DFT results

- Ag2Ba2Bi2S5Se (Pm): HSE06 theoretical density 5.924 g/cc, mean nearest-neighbour distance 2.752 Å, unit-cell edge length a 8.585 Å, lattice constant b 4.191 Å, c-axis length 9.253 Å, angle between the a and c axes of the conventional cell 104.9 deg
- BaO4S (Cmcm): r2SCAN theoretical density 3.800 g/cc, mean nearest-neighbour distance 1.687 Å, unit-cell edge length a 7.614 Å, lattice constant b 6.875 Å, c-axis length 7.794 Å, average distance from the Ba site to its 8 nearest neighbors 2.779 Å; vs lab value: BaO4S (barite, Pnma): density = 4.5 g/cm³ (pure)
- CMo2 (P-3m1): r2SCAN theoretical density 9.037 g/cc, mean nearest-neighbour distance 2.111 Å, unit-cell edge length a 3.052 Å, c-axis length 4.644 Å, average distance from the Mo site to its 3 nearest neighbors 2.111 Å; vs lab value: density = 9.06 g/cm³ (Mo2C type, hexagonal, x-ray), a = 3.002, c = 4.729 Å (Mo2C type, pseudohexagonal)
- scandium tantalum oxide (ScTaO4) (P21/c): r2SCAN theoretical density 6.758 g/cc, mean nearest-neighbour distance 1.990 Å, unit-cell edge length a 5.706 Å, lattice constant b 4.775 Å, c-axis length 5.677 Å, angle between the a and c axes of the conventional cell 112.9 deg